DFT results

Calculations on positive charge carriers (holes) in TiTeSe$_4$ [Imma] with HSE06+SOC yield a peak τ-scaled power factor σS²/τ at 300 K of 4.9 ×10¹⁰ W/(m K² s), a peak τ-scaled power factor σS²/τ at 600 K of 15 ×10¹⁰ W/(m K² s) and a peak τ-scaled power factor σS²/τ at 900 K of 26 ×10¹⁰ W/(m K² s).
With r2SCAN, we obtain for CaMg$_6$ZnO$_8$ [P4/mmm] (at 600 kelvin) a κ$_L$ along a of 5.2 W/(m K), a lattice thermal conductivity along [010] of 5.2 W/(m K) and a κ$_{lat}$ (c axis) of 3.9 W/(m K).
With r²SCAN+U, we obtain for FePdPt2O6 [Cmmm] an rms vibrational amplitude of iron along a single axis at T = 298 K of 0.080 angstrom, an rms vibrational amplitude of palladium along a single axis at T = 298 K of 0.056 angstrom, an rms vibrational amplitude of platinum along a single axis at T = 298 K of 0.050 angstrom and an rms vibrational amplitude of oxygen along a single axis at T = 298 K of 0.068 angstrom.
Calculations on electrons in BaTa2O3(AsO4)2 [R-3m] with HSE06+SOC yield a Seebeck coefficient at 300 K and a carrier concentration of 1e+18 cm⁻³ of -511 uV/K, a Seebeck coefficient at 300 K and a carrier concentration of 1e+19 cm⁻³ of -312 uV/K, a Seebeck coefficient at 300 K and a carrier concentration of 1e+20 cm⁻³ of -119 uV/K and a Seebeck coefficient at 300 K and a carrier concentration of 1e+21 cm⁻³ of -45 uV/K.
With r2SCAN, we obtain for monoclinic SiP$_2$O$_7$ (at 600 kelvin) a frequency ω at which the normalized cumulative κ$_L$ reaches 50% of 111 cm⁻¹ and a frequency ω at which the normalized cumulative κ$_L$ reaches 90% of 416 cm⁻¹.
Calculations on CuPtPS2 [Cmc21] (at 600 K) with r2SCAN yield a lattice component of thermal conductivity (κ$_l$) of 6.8 W/(m K), a lattice contribution to thermal conductivity in the isotopically pure limit of 6.8 W/(m K), a lattice thermal conductivity of a polycrystal with 100 nm grains of 3.8 W/(m K), a lattice thermal diffusivity of 2.8 mm²/s, a constant-volume heat capacity of 2.41 MJ/(m³ K) and a heat-capacity-weighted relative anharmonic linewidth (% of phonon frequency) of 1.8.
With r²SCAN+rVV10, we obtain for ordered SrSe$_{0.25}$S$_{0.75}$ [C2/m] (remark: without LO-TO splitting) a highest Γ-point phonon frequency of 237 cm⁻¹.
Calculations on InSnSb [P3m1] with PBEsol+SOC yield an a-axis plasma energy of 6.2 eV and a ħω_p,c of 6.6 eV.